monoclinic InAlS$_{3}$ (indium aluminum sulfide) [C2/m, #12]; rVV10; lowest Γ-point phonon frequency excluding acoustic modes (imaginary reported as negative): 47.30 cm⁻¹
monoclinic LiCdInSe$_{3}$ (lithium cadmium indium selenide) [Cm, #8]; DFT-PBEsol; aggregate shear-wave velocity V$_{S}$: 1.659 km s⁻¹; Debye temperature from elastic wave velocities: 186.0 K